Ge3Si7 in C2, neutral Ge-on-Si antisite (site 3 of 4), 30-atom cell, Ge-rich; r2SCAN; formation enthalpy 0.0 eV
PtSeTe in P3m1, No. 156, neutral antisite selenium on the tellurium sublattice (Se_Te), 27-atom cell; PBEsol (remark: doubtful); DOS within ~0.4 eV of EF 0.324 states/eV per atom